Zr$_2$AgSi in P4/mmm, tetragonal / DFT-LDA / average DOS within approximately ±0.2 eV of the Fermi level 0.705 states/eV per atom / mean Fermi speed 4.073 10⁵ m/s
Ti4ZnC2S in P-6m2 / DFT (PBEsol) / average DOS within approximately ±0.2 eV of the Fermi level 0.523 states/eV per atom / arithmetic mean of the Voigt and Reuss shear moduli 93.52 GPa / VRH Young's modulus 233.2 GPa / C$_{11}$ 324.6 GPa / C$_{12}$ 80.85 GPa / C$_{13}$ 76.49 GPa
CoMn$_2$Ni in P4/mmm, tetragonal, at the lattice parameters of CoPt$_2$Ni / DFT-LDA / average DOS within approximately ±0.2 eV of the Fermi level 2.031 states/eV per atom / mean Fermi speed 2.037 10⁵ m/s / spin polarization around the Fermi energy 17.13 % / maximum site-projected spin moment 2.458 μB
LiRuBr$_6$ in R$\bar{3}$, rhombohedral / DFT (PBEsol) (remark: not the ground state) / average DOS within approximately ±0.2 eV of the Fermi level 0.871 states/eV per atom / spin polarization around the Fermi energy -8.62 % / maximum site-projected spin moment 0.470 μB
SrNi$_2$Zn$_3$ in P6/mmm, hexagonal / MS0 / average DOS within approximately ±0.2 eV of the Fermi level 0.506 states/eV per atom
Nb2In in I4/mmm / WC / average DOS within approximately ±0.2 eV of the Fermi level 0.899 states/eV per atom / mean Fermi speed 3.239 10⁵ m/s
MoRu2Ni in P4/mmm / PBEsol+SOC / average DOS within approximately ±0.2 eV of the Fermi level 0.703 states/eV per atom
ScB$_3$As$_4$ in P$\bar{4}$m2, tetragonal / r2SCAN meta-GGA / average DOS within approximately ±0.2 eV of the Fermi level 0.431 states/eV per atom